* amorphous InGaZnO4, Zn atom (bonded to 4 O; 3.57 Å from the defect) at an O vacancy (charge 0; the missing O was bonded to 1 Ga and 2 Zn; nearest metals Zn at 1.8 Å, Zn at 2.4 Å, Ga at 3.5 Å, Zn at 3.6 Å and Zn at 3.6 Å): r²SCAN (remark: not checked against measurements; a learned potential made the glass; it may ionize in a larger cell; includes a lasting rearrangement of the glass; with the core hole its sign may differ) Zn 1s XPS binding energy shift (initial-state approximation) referenced to the mean of all Zn sites in the defect-free film -0.14 eV, ΔE_B(Zn 1s, initial state) with respect to the same site in the defect-free cell -0.41 eV